r2SCAN gives Sc5Zr3N8 (R-3m) a misfit strain for the best symmetry-preserving match to 4H-SiC(0001) of 3.9 %, a minimum matching area on 4H-SiC(0001) within 2% lattice mismatch of 107 Å², a misfit strain for the best simple symmetry-preserving match to 4H-SiC(0001) of 3.9 % and an epitaxial strain on 4H-SiC(0001) at the optimal simple lattice match of 3.9 %.

r2SCAN gives rock-salt TiC (#225) a misfit strain for the best symmetry-preserving match to 4H-SiC(0001) of 0.6 %, a minimum matching area on 4H-SiC(0001) within 2% lattice mismatch of 8 Å², a misfit strain for the best simple symmetry-preserving match to 4H-SiC(0001) of 0.6 % and an epitaxial strain on 4H-SiC(0001) at the optimal simple lattice match of 0.6 %.

r2SCAN gives K2Cd3F8 (R-3m) a misfit strain for the best symmetry-preserving match to 4H-SiC(0001) of 10.5 %, a misfit strain for the best simple symmetry-preserving match to 4H-SiC(0001) of 10.5 % and an epitaxial strain on 4H-SiC(0001) at the optimal simple lattice match of 10.5 %.

r2SCAN gives cubic In2Ge2O7 a misfit strain for the best symmetry-preserving match to 4H-SiC(0001) of 10.6 %, a misfit strain for the best simple symmetry-preserving match to 4H-SiC(0001) of 10.6 % and an epitaxial strain on 4H-SiC(0001) at the optimal simple lattice match of 10.6 %.

r2SCAN gives H-phase Ti2CS a misfit strain for the best symmetry-preserving match to 4H-SiC(0001) of 3.9 %, a minimum matching area on 4H-SiC(0001) within 2% lattice mismatch of 107 Å², a misfit strain for the best simple symmetry-preserving match to 4H-SiC(0001) of 3.9 % and an epitaxial strain on 4H-SiC(0001) at the optimal simple lattice match of 3.9 %.

r2SCAN predicts that Y5Zr3N8 (#166) has a misfit strain for the best symmetry-preserving match to 4H-SiC(0001) of 8.4 %, a minimum matching area on 4H-SiC(0001) within 2% lattice mismatch of 156 Å², a misfit strain for the best simple symmetry-preserving match to 4H-SiC(0001) of 8.4 % and an epitaxial strain on 4H-SiC(0001) at the optimal simple lattice match of 8.4 %.